First-principles data

compound  theory  formation energy with respect to the binary compounds [meV per atom]
−0.7%-strained InSb  PBEsol  0.0
Ga2AsSb at −2% strain  PBEsol  31.5